DFT results

| crystal | space group | case | theory | remark | result |
|---|---|---|---|---|---|
| wurtzite aluminium nitride | P63mc | Ga(Al) | r2SCAN meta-GGA | - | Q_Bader(Ga), q = 0 1.65 e |
| surface reaction CH3NCH2* → CH3NCH* + H* on the Ni-terminated δ-Ni2Si(100) surface (axes b < a < c) | - | - | harmonic transition-state theory on optB88-vdW//rev-vdW-DF2 | the same calculation in rev-vdW-DF2 missed its lab check on barriers | log10(k_f/s⁻¹) at 200 °C 8.0; log10(k_f/s⁻¹) at 300 °C 8.7; log10(k_f/s⁻¹) at 400 °C 9.2; log10 k_b (s⁻¹ per site, unit coverages) at 300 °C 8.9; log10 of the fraction of gas-phase collisions with the surface that lead to reaction at 300 °C 0.0 |
| free-standing (110) slab of polar orthorhombic (Pca21) ZrO2 with 8 cation layers | - | polar along c, 1 × (2 N in place of 3 O) on each face of the 37 Å² cell | one-shot HSE06 on r2SCAN+rVV10 orbitals and geometries | this method missed its lab check; the k-mesh can miss a band edge | mean bulk-based ionization potential (IP) of the top and bottom surfaces 6.70 eV |
| the reaction Mo(PhMe)2* + O* → Mo(cyclo[C(CH2)CHCHCHCHCH])(PhMe)* + OH* on Mo(110) | - | - | r2SCAN+rVV10//rev-vdW-DF2 | the same calculation in rev-vdW-DF2 missed its lab check | reaction barrier referenced to the separately adsorbed reactants 1.27 eV |
| breaking of the Si-N bond by NH2O⁻(aq) in SiN_x modeled as the cluster Si(NH2)2F-NHSiH3 | - | extra explicit waters: 3, etchant: 1 M, mechanism: associative | PBE0-D3(BJ)/SMD//B3LYP-D4 | this method missed its lab check; the change with temperature is unreliable; probably overstates the barrier, as another protonated group would leave first; ωB97M-V's Si-N barriers are far below those from measured etch rates | log10(k_Eyring/s⁻¹) per bond at 80 °C with 1 mol/L etchant 3.5 |
| protolytic elimination of HF from RhF6 + N2H4 to form Rh(NH2NH)F5 in the gas phase | - | - | PBE0-D3(BJ)//ωB97X-D3(BJ) | the same calculation in ωB97M-V missed its lab check on transition metals' reaction enthalpies; a species has a lower, rearranged form; a species is a high-lying quartet, not what would really form | enthalpy change of the reaction at 298 K -289.1 kJ mol⁻¹ |
| anatase TiO2 | - | (112) film at -0.5% biaxial strain, space group C2/c, the ideal anatase cell's axes a ≤ b | PBEsol on r2SCAN+rVV10 geometries | this method missed its lab check | optical dielectric constant ε_opt (E ∥ a) 6.88; ε_∞ (E ∥ b) 6.88; optical-frequency dielectric constant for E ∥ c 6.28 |
| reaction of adsorbed N2H4 with adsorbed O to give adsorbed NH2NH and adsorbed OH on Ru(0001) pre-covered with 5.9 O atoms per nm² | - | A = 1.02 nm² | rev-vdW-DF2 | this method missed its lab check on clean surfaces' barriers | reverse barrier height, E_b,rev, from products at infinite separation on the surface 0.50 eV; TS energy shift, covered minus clean surface, gas-referenced 0.37 eV |